Simulation summary

| formula | case | functional | remark | result |
|---|---|---|---|---|
| 2-atom Pd nanocluster on the (101) face of α-cristobalite SiO2 carrying 2.4 Me3SiO groups/nm² and 2.4 OH groups/nm² | adsorption only, no surface reaction | DFT-PBEsol | the same calculation in r2SCAN+rVV10 missed its lab check; may include a change of the surface itself; an atom lies within the surface; rests on an intact structure that is metastable against reacting with the surface | energy of the heaped or upright form less the flat-lying form 0.45 eV |
| amorphous HfO2 with 2 F substituted for each O at 2.5 per nm², from the bare surface | recoil ejection of HfF from the surface, outward normal recoil of the whole HfF group, 2 Hf-O and 2 Hf-F bonds to the surface, Hf 1.83 Å below the highest atom, 1.19 nm² cell at 0 K | r2SCAN molecular dynamics | not checked against measurements; a learned potential made the glass | outward kinetic energy left to the HfF3O once it has escaped (estimated after a recoil of 17.42 eV) 1.50 eV; outward kinetic energy left to the HfF3O once it has escaped (estimated after a recoil of 27.61 eV) 10.75 eV |